First-principles data

- AlCoIrZr [#216]: DFT (r2SCAN) d ln μ/d ln V of the magnetic moment μ 1.09, bulk modulus under hydrostatic loading 187 GPa
- FeNiPtRh₂ [#11]: DFT (r2SCAN) worst-axis ρ_0λ 22.5 ×10⁻¹⁶ Ω m²